Calculated properties

When an Al atom (bonded to 5 O at 1.81 to 2.01 Å; 4.0 Å from the defect's centre; at the interface) at an O vacancy with added 2 H (charge +4; 1.4 Å into the amorphous Al2O3 from the interface) in a stack of amorphous Al2O3 on amorphous SiO2 is calculated with PBEsol ΔSCF on HSE06 geometries (remark: atoms' shifts narrowly missed their lab check; one small model of the interface; includes a wider rearrangement of the stack; an unsure alignment; the passivant doesn't stay bonded at the defect; the frozen core made Al's shifts 12% off in test molecules), the Al 2p binding energy shift relative to the average inside the defect-free amorphous Al2O3 is 2.97 eV, the initial-state contribution to the Al 2p core-level shift relative to the mean line position inside defect-free amorphous Al2O3 is 2.92 eV and the Al 2p final-state shift, referenced to the mean peak position in the interior of the pristine amorphous Al2O3 is 0.05 eV.

When an Al atom (bonded to 4 O at 1.82 to 2.04 Å and 1 Al at 2.78 Å; 1.6 Å from the defect's centre; 2.5 Å into the amorphous Al2O3 from the interface) at an O vacancy (charge 0; 2.8 Å into the amorphous Al2O3 from the interface) in a stack of Al2O3 on Si(001) is calculated with PBEsol ΔSCF on HSE06 geometries (remark: atoms' shifts narrowly missed their lab check; one small model of the interface; the frozen core made Al's shifts 12% off in test molecules), the ΔEB(Al 2p) relative to the same atom in the defect-free system is -0.35 eV, the initial-state component of the Al 2p CLS vs. the same atom in the defect-free cell is 0.19 eV and the screening part of the defect-induced Al 2p core-level shift (same atom, with vs. without the defect) is -0.54 eV.

We ran PBEsol ΔSCF on r2SCAN geometries on an added Al atom (bonded to 1 O at 1.82 Å, 1 C at 2.07 Å and 2 Al at 2.74 to 2.78 Å; in the electrode's outer plane) at Al on Ti's site (in the electrode's outer plane) in a stack of monoclinic HfO2(001) between Ti3AlC(001) electrodes (remark: atoms' shifts narrowly missed their lab check; one small model of the interface; the stack's own moments are left out; the frozen core made Al's shifts 12% off in test molecules) and found that its Al 2p binding energy shift with respect to the average peak position within the electrode without the defect is 1.12 eV, its initial-state Al 2p CLS vs. the mean electrode-interior line without the defect is 0.99 eV and its Al 2p BE shift due to core-hole screening, relative to the mean line inside the electrode with the defect absent is 0.13 eV.